First-principles data

MAX-phase Zr2InN, (10-11)-oriented surface by r²SCAN → WF 3.81 eV
CsCl-type ScRh, (111)-oriented surface by r2SCAN+rVV10 → WF 3.71 eV
CuAl2-type dichromium boride, (101)-oriented surface, no spin by r²SCAN → WF 4.25 eV [experiment: Cr2B (phase not stated): work function 2.58 eV (298 K)]
ErPd3Zn2 (P63/mmc), (0001)-oriented surface by r²SCAN → WF 4.38 eV
Tb2Ir2Sn (C2/c), (101)-oriented surface by r²SCAN → WF 3.73 eV
niobium(III) nitride (Fm-3m), (100)-oriented surface by r²SCAN → WF 3.00 eV [experiment: NbN (Fm-3m): work function 4.72 eV (MOCVD film, few at.% C and O)]
MgCu2-type ScFe2, (111)-oriented surface by r²SCAN → WF 3.14 eV
Ti5VC3 (C2/m), (001)-oriented surface by r²SCAN → WF 4.54 eV